crystal	symmetry	case	method	ionisation energy [eV]
Al6PAs5	C2	(100) facet, film 12.0 angstroms in thickness	hybrid DFT (HSE06)	5.88
CuGe2P3	Cc	(010) surface, 17.0 Å film	HSEsol	5.05
LaCN2F	-	(110)-cut slab, roughly 13 angstroms thick, using the ordered phase's crystallographic axes, outermost fluorine atoms replaced by hydrogen	DFT (PBEsol)	5.25
AgCd2AlSe4	I-42m	(100) facet, film 6.0 angstroms in thickness	hybrid DFT (HSE06)	6.36
ordered SnS1.5Te0.5	C2/m	freestanding sheet, 1-layer	rev-vdW-DF2	6.21
Cd3Zn2S2Se3	R3m	(11-20) surface, 4.1 Å film	DFT (r2SCAN)	6.14
LiN3	R-3m	(11-20) surface, 9.7 Å film	TM	5.87
MgCd2SSe2	Cmc21	(100) facet, film 18.9 angstroms in thickness	hybrid DFT (HSE06)	6.76
CuBiSF2	Cmcm	(110) surface, 11.0 Å film	AM05	5.54
CsCl2	I4/mmm	(100) facet, film 9.4 angstroms in thickness	DFT (PBEsol)	5.94
BaPdS2	Cmcm	(110) facet, film 5.7 angstroms in thickness	AM05	3.09
Sn3O4	Pbam	(100) surface, 18.2 Å film	SCAN+rVV10	5.43
RbAg2Cl3	Immm	(010) facet, film 8.2 angstroms in thickness	DFT (LDA)	6.00
PdGeSe4	-	freestanding sheet	DFT (LDA)	5.75
tetragonal double perovskite strontium zinc tungstate	-	(100) facet, film 5.5 angstroms in thickness	DFT (r2SCAN)	5.14
RaCoO6At	P312	(11-20) facet, film 5.2 angstroms in thickness	SCAN+rVV10	5.79